amorphous InGaZnO4 of low density (4.75 g/cm³), O atom (bonded to 1 In and 2 Ga; 3.95 Å from the defect) at an O vacancy holding two H (charge +2; as one H on metal and a hydroxyl; the missing O was bonded to 2 In and 1 Zn; nearest metals In at 2.0 Å, Zn at 2.5 Å, Zn at 2.8 Å, Zn at 3.7 Å and Ga at 4.0 Å) by HSE06 on r2SCAN geometries (remark: such values missed their lab check; a learned potential made the glass; includes a lasting rearrangement of the glass) -> quadrupole coupling C_Q of ¹⁷O 5.40 MHz